According to PBEsol on HSE06 geometries, a phosphorus-on-gallium antisite defect in cubic GaP (charge -1, spin 1/2, about C3v symmetry, nucleus: Ga with 4 P at 2.36 Å, 7.77 Å from the atom with the most spin, mean of 6 alike) (remark: the isotropic part lacks core polarization) has an A_iso(⁶⁹Ga) of 60.9 MHz and an axial hyperfine coupling constant b of ⁶⁹Ga (with A∥ = a + 2b) of 1.06 MHz.
According to RPBE//rev-vdW-DF2, adsorbed IrO(acac) on the iridium (100) surface (acac: acetylacetonate) (remark: the same calculation in rev-vdW-DF2 missed its lab check) has an E_f (vs. Ir(s), CH4(g), H2O(g), H2(g)) of 7.71 eV.